Simulation summary

Task: estimate the harmonic transition-state theory on RPBE//rev-vdW-DF2 result for the bond scission CH3OH(a) → CH3O(a) + H(a) on Ru(0001) with an ethylbenzene adlayer of 1.3 molecules/nm² (1.59 nm² cell, PhEt: ethylbenzene).
Answer: log₁₀ of the forward rate constant k_f (s⁻¹) at 200 °C 7.0, log₁₀ of the forward rate constant k_f (s⁻¹) at 300 °C 8.0, log₁₀ of the forward rate constant k_f (s⁻¹) at 400 °C 8.7 and 300 °C reverse rate constant per site at unit coverages, log10(k/s⁻¹) 4.1

Task: estimate the HSE06 on r2SCAN geometries result for an O atom (bonded to 1 In, 1 Ga and 1 Zn; 3.47 Å from the defect) at an O vacancy holding one H (charge -1; as H on metal; the missing O was bonded to 2 In and 2 Zn; nearest metals In at 2.0 Å, Zn at 2.0 Å, In at 2.5 Å, Zn at 2.8 Å and Ga at 3.6 Å) in non-crystalline InGaZnO4 (remark: such values missed their lab check; a learned potential made the glass; it may ionize in a larger cell; metals trap two of the electrons, and in HSE06 such forms are almost never as stable as charge +1).
Answer: C_Q(¹⁷O) 5.37 MHz

Q: What does PBEsol on HSE06 geometries give for an Os-for-Si substitution (Os_Si) in alpha-quartz SiO2 (space group P3221) (defect charge +1, electron spin 1/2, point symmetry ~C2)?
A: The total spin-up minus spin-down population of the O atoms is 0.40 electrons, the total spin-up minus spin-down population of the Os atoms is 0.58 electrons and the total spin-up minus spin-down population of the Si atoms is 0.02 electrons.

Task: estimate the r2SCAN+rVV10//rev-vdW-DF2 result for the reaction Mo((CH3)3CN)2(N(CH3)2)2* → Mo(CH3C(CH2)(CH3)N)((CH3)3CN)(N(CH3)2)2* + H* on Mo(110) precovered with 24.0 B per nm² (in-plane cell area 1.75 nm²) (remark: the same calculation in rev-vdW-DF2 missed its lab check on clean surfaces' barriers; the search may have missed a lower arrangement of the layer; it binds differently on the clean surface).
Answer: ΔΔE_TS (covered − clean, each vs. gas phase) 2.01 eV